First-principles data

At the DFT (r2SCAN) level, tetragonal Ca1 La3 Zn2 (P4/mmm) shows an occupation n_5d per La atom of 2.7, a centre of gravity of the occupied La 5d states with respect to the Fermi energy of -1.28 eV, an occupation n_4f per La atom of 0.1, a centre of gravity of the occupied La 4f states with respect to the Fermi energy of -0.91 eV, an occupation n_3d per Zn atom of 9.9 and a centre of gravity of the occupied Zn 3d states with respect to the Fermi energy of -7.14 eV. At the r2SCAN+U level, monoclinic Am1 O8 P2 V1 (C2/m) shows a magnetic moment of 0.0 μ_B/atom. According to DFT (r2SCAN), tetragonal Ca3 Hf1 Pd4 (P4/mmm) has a Hf–Pd nearest-neighbor distance of 2.80 angstrom and a Ca–Pd nearest-neighbor distance of 3.01 angstrom. According to r2SCAN+rVV10, Sc3CF3 (R-3) has a Sc–F nearest-neighbor distance of 2.17 angstrom and a Sc–C nearest-neighbor distance of 2.25 angstrom. According to DFT (r2SCAN), monoclinic Ag1 Sn4 Sr1 (P21/m) has a computed E_gap of 0.0 eV. At the r2SCAN+rVV10 shifted to the HSE06 gap level, SrCaHgAs2 (Cmc21) shows a refractive index along the a axis at 589 nm of 3.92, a n (E ∥ b, λ = 589 nm) of 3.88 and a refractive index nc at 589 nm of 3.79. At the r2SCAN+U level, orthorhombic O2 V1 (Pnma) shows a hole effective mass along the b axis of 1.4 m_0, a c-axis hole mass mh,c of 2.9 m_0 and a mh* (∥ a) of 6.9 m_0. According to DFT (r2SCAN), tetragonal Cu1 Sr1 Zn6 (P4/mmm) has a Bader partial charge averaged over Sr sites of 1.35 e, a Bader partial charge averaged over Cu sites of -0.39 e and a Bader partial charge averaged over Zn sites of -0.16 e.